Simulation summary

Compound  Space group  Functional  Result
LaPS  Pnma  the study of doping limits (r²SCAN, against HSE06's band edges)  n-type doping limit below the conduction-band bottom -1.04 eV; p-type doping limit above the valence-band top -0.61 eV
strontium gallium nitride (Sr3Ga2N4)  No. 52  the study of doping limits (r²SCAN, against HSE06's band edges)  n-type doping limit below the conduction-band bottom -0.01 eV; p-type doping limit above the valence-band top 1.00 eV
Li2BaSiS4  I-42m  the study of doping limits (r²SCAN, against HSE06's band edges)  n-type doping limit below the conduction-band bottom 0.98 eV; p-type doping limit above the valence-band top 0.07 eV; lower doping limit 0.07 eV
calcium niobium oxide (CaNb2O4)  No. 60  the study of doping limits (r²SCAN, against HSE06's band edges)  n-type doping limit below the conduction-band bottom 0.66 eV
chalcopyrite magnesium germanium phosphide  -  the study of doping limits (r²SCAN+rVV10, against HSE06's band edges)  n-type doping limit below the conduction-band bottom 0.15 eV; p-type doping limit above the valence-band top 0.38 eV; lower doping limit 0.15 eV
tin(IV) sulfide  No. 227  the study of doping limits (r²SCAN, against HSE06's band edges)  n-type doping limit below the conduction-band bottom -0.92 eV; p-type doping limit above the valence-band top 0.73 eV; lower doping limit -0.92 eV
ordered GeSe0.25S0.75  No. 2  the study of doping limits (r²SCAN+rVV10, against HSE06's band edges)  n-type doping limit below the conduction-band bottom 0.688 eV; p-type doping limit above the valence-band top -0.29 eV
zinc beryllium selenide (Zn3BeSe4)  No. 215  the study of doping limits (r²SCAN, against HSE06's band edges)  n-type doping limit below the conduction-band bottom 0.42 eV
titanium tin oxide (TiSn9O20)  No. 12  the study of doping limits (r²SCAN, against HSE06's band edges)  n-type doping limit below the conduction-band bottom -1.59 eV; p-type doping limit above the valence-band top 0.89 eV
cesium strontium phosphide (CsSrP)  No. 129  the study of doping limits (r²SCAN, against HSE06's band edges)  n-type doping limit below the conduction-band bottom -0.25 eV
ZrOTe  P4/nmm  the study of doping limits (r²SCAN+rVV10, against HSE06's band edges)  n-type doping limit below the conduction-band bottom -0.41 eV; p-type doping limit above the valence-band top -0.45 eV; lower doping limit -0.45 eV
hexagonal HoInO3  -  the study of doping limits (r²SCAN, against HSE06's band edges)  n-type doping limit below the conduction-band bottom -0.901 eV; p-type doping limit above the valence-band top 0.96 eV